With RPBE on rescaled r²SCAN geometries, we obtain for the Ta-P pair (Ta on Cu's site and P on Cu's site) in Cu (Fm-3m) (108-site supercell) (remark: not checked against measurements; only an order of magnitude, with no vibrational entropy) a log10 of the equilibrium association constant K = [XY]/([X][Y]) in dilute solution at 100 °C (pair and free-solute concentrations per host atom) of 5.9 and a log10 of the equilibrium association constant K = [XY]/([X][Y]) in dilute solution at 400 °C (pair and free-solute concentrations per host atom) of 3.7.
With PBEsol on rescaled r²SCAN geometries, we obtain for the substitutional-interstitial Mg-N pair (Mg on the Mo site) in cubic Mo (Im3̄m, cubic) (108-atom host supercell) (remark: not checked against measurements; the interaction reaches far, so further shells and periodic images may matter; only an order of magnitude, with no vibrational entropy) a log10 of the equilibrium association constant K = [XY]/([X][Y]) in dilute solution at 100 °C (pair and free-solute concentrations per host atom) of 8.4 and a log10 of the equilibrium association constant K = [XY]/([X][Y]) in dilute solution at 400 °C (pair and free-solute concentrations per host atom) of 4.9.